Within r²SCAN molecular dynamics, the recoil ejection of HfCl from the surface of amorphous HfO2 with 6.7 OH per nm², then modified (added HCl: 0.8 per nm²) (kick along the outward normal to the group HfCl as a whole, which has 6 Hf-O bonds to the surface and whose Hf lies 3.26 Å below the highest atom, 1.19 nm² cell at 0 K, one trajectory after a recoil of 20.41 eV, the departing fragment being the kicked atoms with any ligands that hung on them, less any that have broken away) (remark: may be off, as the trajectory didn't conserve energy well; a learned potential made the glass) is found to have a kinetic energy of the departing fragment along the normal (at 125.8 fs) of 4.24 eV, a kinetic energy of the departing fragment along the normal (at 154.3 fs) of 3.73 eV, a kinetic energy of the departing fragment along the normal (at 182.8 fs) of 2.75 eV, a kinetic energy of the departing fragment along the normal (at 212.8 fs) of 2.68 eV, a kinetic energy of the departing fragment along the normal (at 245.8 fs) of 2.54 eV and a kinetic energy of the departing fragment along the normal (at 283.3 fs) of 1.83 eV.